Calculated properties

HSE06 hybrid DFT run on Li₂GeWO₆ [R3] finished: calculated band gap = 4.3 eV
r2SCAN meta-GGA run on KMgBO₃ [P2₁3] finished: calculated band gap = 5.1 eV
HSE06 hybrid DFT run on Hg₂SnSe₄ [Pc] finished: calculated band gap = 1.1 eV
G0W0 with spin-orbit coupling run on KI₅O₁₃ [P1] finished: calculated band gap = 4.8 eV
HSE06 hybrid DFT run on zinc-blende GaAs finished: calculated band gap = 1.4 eV [observed: band gap = 1.42 eV (cubic, direct)]
HSE06 hybrid DFT run on LiHgSeBr [Pmm2] finished: calculated band gap = 1.2 eV
r2SCAN meta-GGA run on Y₂(CO₃)₂(SO₄) [Fdd2] finished: calculated band gap = 5.8 eV
HSE06 hybrid DFT run on Cr₂S₂ICl [Pmm2] finished: calculated band gap = 1.4 eV